DFT results

Formula  Symmetry  Theory  Theoretical band gap [eV]
In₂GaAl₂As₅  I4̄m2  GW (G0W0 from HSE06)  1.63
TiZn₂  P3̄m1  HSE  0.00
Mg₂Hf₂As₃P  Pm  HSE  0.00
Pt₄SeS₃  I4̄2m  optB88-vdW  0.00